DFT results

Formula, Symmetry, Functional, net magnetization [Bohr magnetons per atom]
La2Ir, R-3m, r2SCAN, 0.1